DFT results

Ag1 Cu4 Sn1 [F-43m] / r2SCAN meta-GGA / density of electronic states g(E) within roughly 0.2 eV on either side of the Fermi level: 0.379 states/eV per atom / direction-averaged Drude plasma frequency: 6.776 eV / product of resistivity and electron mean free path, averaged over directions: 9.404 10⁻¹⁶ Ω m²
Ge2 Si4 Ta1 Ti2 [C222] / HSE06 hybrid DFT / density of electronic states g(E) within roughly 0.2 eV on either side of the Fermi level: 0.234 states/eV per atom
Hg1 Zr5 [P4/mmm], in the unit cell of Zr5Zn / DFT (PBEsol) / density of electronic states g(E) within roughly 0.2 eV on either side of the Fermi level: 1.111 states/eV per atom
Sc2RhZn [P4/mmm] / vdW-DF3-opt1 / density of electronic states g(E) within roughly 0.2 eV on either side of the Fermi level: 0.647 states/eV per atom